Computed values

At the DFT (r2SCAN) level, Y₃Rh₄Ge₁₃ (space group Pm3̄n) shows an E_form of -0.52 eV atom⁻¹.
According to diffusion Monte Carlo on cohesion (with LDA's fixed nodes), alpha-Ca₂SiO₄ (space group P3̄m1) has an atomisation energy per atom calculated with diffusion QMC of 6.07 eV atom⁻¹.
According to DFT (r2SCAN), gamma TiAl has an elastic shear modulus of 76 GPa and a Young's modulus E of 187 GPa. In the lab, TiAl (γ, P4/mmm) shows a shear modulus of 70.1 GPa and a Young's modulus of 170 GPa (298 K, approximate).
According to DFT (r2SCAN), RbBS₃ (space group P2₁/c) has a net magnetic moment μ of 0.00 μB/atom.
At the PBEsol+DMFT at 600 K with a fixed double counting, paramagnetic level, L12 Ni₃Ge (space group Pm3̄m) (double counting: fixed, bands: pbesol, kelvin: 600) shows a DMFT spectral gap in the paramagnetic state of 0.0 eV, a DMFT mass enhancement of 1.55, a Sommerfeld parameter γ per f.u. in dynamical mean-field theory (DMFT) of 7.8 mJ/(mol K²), a largest long-lived local moment of the paramagnet along a single axis from dynamical mean-field theory of 0.08 μB and a maximum DMFT instantaneous local moment √⟨m_z²⟩ of 1.00 μB.
At the DFT (r2SCAN) level, ZrMnSi₂ (space group Pbam) shows a largest site-resolved magnetic moment of 2.50 μB, a saturation magnetisation μ_0M_s of 0.00 T, an absolute value of the spin polarization at EF of 0.00 % and a min(E_non-FM) − EFM of -41 meV per magnetic atom.
At the DFT (r2SCAN) level, LaCo₃GeC (space group P6/mmm) shows a largest site-resolved magnetic moment of 0.82 μB, a saturation magnetisation μ_0M_s of 0.00 T, an absolute value of the spin polarization at EF of 0.00 % and a min(E_non-FM) − EFM of -37 meV per magnetic atom.
At the r2SCAN+DMFT at 600 K with a fixed double counting level, CrAlB (space group Cmcm) shows a magnetic-ion contribution to the states at the poorer edge of the DMFT gap (0 if there is no gap or a wide band sets it) of 0.00 %.
At the r2SCAN+U level, LiMn₂P₅O₁₆ (space group Pc) (remark: the magnetic order is undecided) shows a net magnetic moment μ of 0.33 μB/atom.
According to hybrid DFT (HSE06), N2H2O2 (space group C2/c) has a calculated energy gap of 5.16 eV.
According to r2SCAN+DMFT at 600 K with a fixed double counting, ZrFe₃Co₃Ga₆ (space group P1̄) has a magnetic-ion contribution to the states at the poorer edge of the DMFT gap (0 if there is no gap or a wide band sets it) of 0.00 % and a DMFT average long-lived local moment per Fe atom of 1.62 μB.
At the DFT (r2SCAN) level, ScZrSb (space group I4/mmm) (no spin) shows an E_form of -0.75 eV atom⁻¹.
According to hybrid DFT (HSE06), rock-salt MgSe has a calculated direct band gap of 3.59 eV. As measured, MgSe (zinc blende, F-43m) has a band gap of 4.05 eV (300 K).
At the DFT (r2SCAN) level, SrH₂ (space group Fm3̄m) shows a net magnetic moment μ of 0.00 μB/atom.
At the DFT (r2SCAN) level, InNb3O9 (space group P21) shows a cell volume per atom of 12.1 A^3/atom.
At the HSE06+D3 level, C₆H₅OF (space group P2₁) shows a calculated energy gap of 4.97 eV.